{"compound": "Cd2MgS3", "space_group": "Cc, no. 9", "method": "PET-OMat-S (machine-learned potential)", "formation energy per atom [eV/atom]": -0.90}
{"compound": "CaCdPb", "space_group": "P-62m, no. 189", "method": "DFT-PBEsol", "formation energy per atom [eV/atom]": -0.44}
{"compound": "IrMnTi4", "space_group": "P4/mmm, no. 123", "method": "MACE-MPA-0 (machine-learned potential)", "formation energy per atom [eV/atom]": -0.44}
{"compound": "Bi2Mg", "space_group": "C2/m, no. 12", "method": "MACE-MPA-0 (machine-learned potential)", "remark": "doubtful: it relaxed to a cell whose proportions differ from the given one's by over 8%", "formation energy per atom [eV/atom]": -0.06}
{"compound": "LaBiO2Se", "space_group": "P21/m", "method": "DFT-PBEsol", "formation energy per atom [eV/atom]": -2.05}
{"compound": "La4Cu2O", "space_group": "I4/mmm", "method": "DFT-HSE06", "remark": "doubtful: it includes the strain energy of another functional's geometry", "formation energy per atom [eV/atom]": -0.89}
{"compound": "Mn5Nb4Zr", "space_group": "P4/mmm, no. 123", "method": "DFT (LDA)", "remark": "doubtful: it includes the strain energy of another functional's geometry", "formation energy per atom [eV/atom]": -0.11}
{"compound": "AsGa2InSb2", "space_group": "Imm2, no. 44", "method": "PET-OMat-S+D3(BJ) (machine-learned potential)", "formation energy per atom [eV/atom]": -0.12}
{"compound": "Ni5Pd2Pt2", "space_group": "C2/m, no. 12", "method": "DFT-HSE06", "remark": "doubtful: it includes the strain energy of another functional's geometry", "formation energy per atom [eV/atom]": -0.26}
{"compound": "MgAuO2", "space_group": "Cmmm", "method": "revTPSS", "remark": "doubtful: it includes the strain energy of another functional's geometry", "formation energy per atom [eV/atom]": -1.34}
{"compound": "NaScP2O7", "space_group": "C2", "method": "DFT-HSE06", "formation energy per atom [eV/atom]": -2.81}
{"compound": "SrNiPb3", "space_group": "I4mm", "method": "DFT-PBEsol", "formation energy per atom [eV/atom]": -0.26}
{"compound": "Ge4Se5Sn4Te3", "space_group": "Pm, no. 6", "method": "MS1", "remark": "doubtful: it includes the strain energy of another functional's geometry", "formation energy per atom [eV/atom]": -0.18}
{"compound": "AgCs2F6Sc", "space_group": "Fm-3m, no. 225", "method": "PET-MAD-S 1.6 (machine-learned potential)", "formation energy per atom [eV/atom]": -3.24}
{"compound": "Ti2Pt12ZnGa", "space_group": "I4/mmm", "method": "DFT-PBEsol", "formation energy per atom [eV/atom]": -0.68}
{"compound": "Co4Fe2Pd3Pt3", "space_group": "Cm, no. 8", "method": "SevenNet-l3i5 (machine-learned potential)", "formation energy per atom [eV/atom]": 0.03}